Simulation summary

compound & space group & system & method & remark & result \\
\hline
AgPt$_4$ & C2/m, no. 12 & - & r2SCAN & - & DOS within ~0.4 eV of E$_F$ 1.132 states/eV per atom; frequency of the highest optical mode at Γ in the computed cell 214.3 cm⁻¹ \\
AlY$_2$LaN & P4/mmm, no. 123 & - & PBEsol & - & DOS within ~0.4 eV of E$_F$ 0.462 states/eV per atom; Voigt–Reuss–Hill shear modulus 57.97 GPa; E$_{VRH}$ 141.8 GPa; frequency of the highest optical mode at Γ in the computed cell 391.7 cm⁻¹; ν$_H$ 0.223; longitudinal acoustic velocity (polycrystalline average) 5.566 km/s \\
Cu$_2$Rh$_4$Zr$_5$Hf & I4mm, no. 107 & +4.5% equibiaxial strain in (110), other strain components zero & r2SCAN-L & - & DOS within ~0.4 eV of E$_F$ 0.945 states/eV per atom \\
Zn$_4$Cu$_6$VTa & I4/mmm, no. 139 & shear strain of +3.6% between the [110] and [001] directions & MS-B86bl & - & DOS within ~0.4 eV of E$_F$ 0.487 states/eV per atom \\
SrZn5 & P6/mmm & - & LDA & - & DOS within ~0.4 eV of E$_F$ 0.387 states/eV per atom \\
CuAuMnGeSe4 & I-4 & - & r2SCAN & - & DOS within ~0.4 eV of E$_F$ 0.104 states/eV per atom; spin polarisation of the electronic states near the Fermi level 35.22 %; frequency of the highest optical mode at Γ in the computed cell 250.7 cm⁻¹; largest local magnetic moment (spin contribution) 4.427 μ_B \\
In$_4$Sr$_3$BaN$_4$ & I4mm, no. 107 & - & AM05 & - & DOS within ~0.4 eV of E$_F$ 0.201 states/eV per atom \\
Cu5Sn & C2/m & - & WC & - & DOS within ~0.4 eV of E$_F$ 0.289 states/eV per atom \\
NiPtRuW & Pmmm, no. 47 & - & optB86b-vdW & - & DOS within ~0.4 eV of E$_F$ 0.872 states/eV per atom \\
MoZrS$_4$ & Pmmn, no. 59 & +1.2% [100] uniaxial strain & rVV10 & - & DOS within ~0.4 eV of E$_F$ 0.612 states/eV per atom; total energy per atom referenced to zero strain 1.354 meV atom⁻¹; σ (uniaxial, tension positive) 1.524 GPa \\
Zn$_2$AlV$_2$ & P1, no. 1 & - & HISS & - & DOS within ~0.4 eV of E$_F$ 0.262 states/eV per atom \\
GaZn$_2$Ca$_3$ & P4/mmm, no. 123 & - & PBEsol & - & DOS within ~0.4 eV of E$_F$ 0.585 states/eV per atom \\
Zn$_6$AuPdIr$_4$ & I4/mmm, no. 139 & - & r2SCAN+SOC & - & DOS within ~0.4 eV of E$_F$ 0.453 states/eV per atom \\
Bi$_2$LaSb & C2/m, no. 12 & - & HSE06 & - & DOS within ~0.4 eV of E$_F$ 0.469 states/eV per atom \\
Ni$_2$MnPt$_6$Fe$_3$ & C2/m, no. 12 & - & MS0 & not the ground state & DOS within ~0.4 eV of E$_F$ 0.649 states/eV per atom; spin polarisation of the electronic states near the Fermi level -41.01 %; largest local magnetic moment (spin contribution) 3.860 μ_B \\
AlGa$_5$Sb$_4$As$_2$ & P3m1, no. 156 & - & PBEsol & - & DOS within ~0.4 eV of E$_F$ 0.082 states/eV per atom; Voigt–Reuss–Hill shear modulus 29.08 GPa; E$_{VRH}$ 73.82 GPa; elastic modulus C$_{11}$ 92.54 GPa; elastic modulus C$_{12}$ 33.84 GPa; elastic modulus C$_{13}$ 29.55 GPa \\
Ga$_4$AuCuLa$_6$ & I4/mmm, no. 139 & - & HSE06 & - & DOS within ~0.4 eV of E$_F$ 0.651 states/eV per atom; Voigt–Reuss–Hill shear modulus 26.54 GPa; E$_{VRH}$ 68.65 GPa; frequency of the highest optical mode at Γ in the computed cell 155.6 cm⁻¹; formation energy referenced to the P4/mmm phases of La$_3$AuGa$_2$ and La$_3$CuGa$_2$ 0.584 meV atom⁻¹; ν$_H$ 0.293 \\
Al$_6$RhNi$_3$Nb$_2$ & I4mm, no. 107 & at 5 GPa & HSE06 & - & DOS within ~0.4 eV of E$_F$ 0.349 states/eV per atom \\
Al$_2$Co$_2$Ge & C2/m, no. 12 & - & LDA & - & DOS within ~0.4 eV of E$_F$ 0.609 states/eV per atom \\
AgIn$_3$Au$_4$Sr$_4$ & P1, no. 1 & - & r2SCAN & - & DOS within ~0.4 eV of E$_F$ 0.485 states/eV per atom; Voigt–Reuss–Hill shear modulus 15.53 GPa; E$_{VRH}$ 42.34 GPa; frequency of the highest optical mode at Γ in the computed cell 143.4 cm⁻¹; formation energy referenced to the C2/m phases of SrAuAg and SrAuIn 9.806 meV atom⁻¹; ν$_H$ 0.363 \\
CaLa2Co2 & P2/m & - & HSE06 & doubtful: this method may have relaxed the cell to another structure than the given one & DOS within ~0.4 eV of E$_F$ 0.575 states/eV per atom; frequency of the highest optical mode at Γ in the computed cell 253.9 cm⁻¹ \\
AgBaS$_2$ & P4/mmm, no. 123 & - & HSE06 & - & DOS within ~0.4 eV of E$_F$ 0.222 states/eV per atom; frequency of the highest optical mode at Γ in the computed cell 293.8 cm⁻¹ \\
In$_3$Al$_5$ & Amm2, no. 38 & - & mBEEF & - & DOS within ~0.4 eV of E$_F$ 0.412 states/eV per atom \\
ZrSe & Cmcm, no. 63 & - & HSE06 & - & DOS within ~0.4 eV of E$_F$ 0.306 states/eV per atom \\